According to BEEF-vdW, TaVCo10Cu4 in Cmmm, orthorhombic (remark: doubtful: it includes the strain energy of another functional's geometry) has an energy relative to the composition-weighted average of VCo5Cu2 and TaCo5Cu2 in their I4/mmm forms of 0.564 meV atom⁻¹.